crystal & symmetry & system & method & mean distance to the closest neighbouring atom [Å] & film thickness t from the outermost nuclear positions [Å] & shortest interatomic contact [Å] \\
\hline
ZrMoGe(010) & Pnma & 5.3 Å film & r²SCAN & 2.609 & 3.985 & 2.503 \\
NaBTiO4(100) & I-4 & 4.9 Å film & r²SCAN & 1.633 & 3.344 & 1.444 \\
Ag4Al5(100) & P-1 & 4.0 Å film & r²SCAN & 2.652 & 3.194 & 2.625 \\
ZrAuGe2 & P4/nmm & (101) surface, 14.4 Å film & PBEsol & 2.681 & 14.46 & 2.551 \\
Sn2Si7C(11-20) & R3m & 5.8 Å film & r²SCAN & 2.234 & 4.881 & 1.762 \\
Sn3Te(110) & P4/mmm & 12.3 Å film & r²SCAN & 2.947 & 9.614 & 2.912 \\
CaNiAl(010) & Pbcm & 15.0 Å film & r²SCAN & 2.568 & 14.12 & 2.324 \\
Pt4Pd5Zn(110) & Pmmm & 4.5 Å film & r²SCAN & 2.663 & 2.504 & 2.643 \\